Simulation summary

[harmonic transition-state theory on RPBE//rev-vdW-DF2] bond scission in Mo(NH3)F4* to give MoF4* and NH3* on a β-Mo2N(001) slab terminated by Mo and N atoms (remark: the program warned about an electronic state; the barrier may be too low, as DFT didn't follow the whole path): log10 kb (s⁻¹ per site, unit coverages) at 300 °C = 4.3